Compound	System	Functional	Remark	Result
Sn-decorated (112̄2)[11̄00] symmetric tilt grain boundary in hcp Ru	1.06 solute atoms per nm²	DFT (PBEsol)	the same calculation in r2SCAN missed its lab check	segregation energy at the most favorable segregation site, referenced to the lowest-energy bulk Ru site (negative means segregation is favorable) -0.58 eV
Mn diffusion along the coincidence interface of Ru(0001) with Ti-terminated TiN(111)	matched at 16:13 surface cells, rotated by 13.9°, TiN strained by 0.3% and 0.3%	RPBE	the same calculation in r2SCAN missed its lab check; an idealized interface	E_segr vs the solute in its ground-state site in bulk Ru (<0 = bound) -0.10 eV